DFT results

crystal; symmetry; theory; result
La12Ru3In2; I4/mmm; r2SCAN; "PDOS(E_F) of lanthanum 5d orbitals per eV per atom of La 1.01; PDOS(E_F) of lanthanum 4f orbitals per eV per atom of La 0.10; PDOS(E_F) of ruthenium 4d orbitals per eV per atom of Ru 0.60; PDOS(E_F) of indium 5s orbitals per eV per atom of In 0.032; PDOS(E_F) of indium 5p orbitals per eV per atom of In 0.51"
Sr3CrSb2O9; P-3m1; r2SCAN+U; "PDOS(E_F) of strontium 4d orbitals per eV per atom of Sr 0.001; PDOS(E_F) of chromium 3d orbitals per eV per atom of Cr 0.29; PDOS(E_F) of antimony 5s orbitals per eV per atom of Sb 0.17; PDOS(E_F) of antimony 5p orbitals per eV per atom of Sb 0.025; PDOS(E_F) of oxygen 2p orbitals per eV per atom of O 0.032"
CuAg2Au; I4/mmm; r2SCAN; "PDOS(E_F) of copper 3d orbitals per eV per atom of Cu 0.094; PDOS(E_F) of silver 4d orbitals per eV per atom of Ag 0.044; PDOS(E_F) of gold 5d orbitals per eV per atom of Au 0.068"
orthorhombic Ag3Au2Ga3; Cmcm; r2SCAN; "PDOS(E_F) of silver 4d orbitals per eV per atom of Ag 0.050; PDOS(E_F) of gold 5d orbitals per eV per atom of Au 0.076; PDOS(E_F) of gallium 4s orbitals per eV per atom of Ga 0.093; PDOS(E_F) of gallium 4p orbitals per eV per atom of Ga 0.34"